Calculated properties

When WMoS2Te2 in Cm (+0.75% biaxial strain in the (100) plane) is calculated with HSE06@PBE, the calculated band gap is 1.19 eV. We ran DFT-PBEsol on CeNiSn in P6₃/mmc (remark: doubtful: the gap is so narrow that the bands may be crossed or inverted) and found that its calculated band gap is 0.05 eV. We ran HSE06@PBE on ordered Ga₀.₅Al₀.₅N in Cm and found that its calculated band gap is 4.27 eV. When ordered Mg₀.₅Zn₀.₅SnO₃ in R3 (at 2 GPa) is calculated with DFT-PBEsol, the calculated band gap is 1.97 eV. We ran DFT-PBE on Zn₃SnTe₄ in P4/mmm and found that its calculated band gap is 0.00 eV. When zinc metasilicate in Ibam is calculated with PBE0@PBE, the calculated band gap is 6.23 eV. We ran HSE06@PBE on Pb4HgSnS6 in P-3m1 and found that its calculated band gap is 0.71 eV. We ran HSE06@PBE on β-silicon nitride (biaxial ε_∥ = +1.5%, (0001) plane) and found that its calculated band gap is 5.76 eV. When unstrained Si3N4 (amorphous) is measured, the band gap is 5.0 eV (stoichiometric). When wurtzite zinc sulfide in P6₃mc is calculated with HSE06@PBE, the calculated band gap is 3.21 eV. In experiments on ZnS (P63mc), the band gap is 3.91 eV (2H, 2 K, gap at Gamma). When a 2D sheet of platinum dioxide is calculated with HSE06@PBE, the calculated band gap is 3.27 eV. We ran DFT-PBEsol on AuCuCd₂Si₂ in F222 and found that its calculated band gap is 0.00 eV. When Sr₂ScNbO₆ in P4/mmm is calculated with DFT-PBEsol, the calculated band gap is 0.79 eV. We ran DFT-PBEsol on Hg5SeTe4 in Cm (+1% biaxial strain in the (001) plane, other dimensions held) and found that its calculated band gap is 0.00 eV. When ordered Hf₀.₂Zr₀.₆Ti₀.₂N in Cm is calculated with DFT-PBE, the calculated band gap is 0.00 eV. When PtCdIn₈ in C222 (at the lattice parameters of NiCdIn₈) is calculated with DFT-PBEsol, the calculated band gap is 0.00 eV. When a 2D sheet of hafnium oxide (under an in-plane biaxial strain of +2.4%) is calculated with HSEsol, the calculated band gap is 6.29 eV.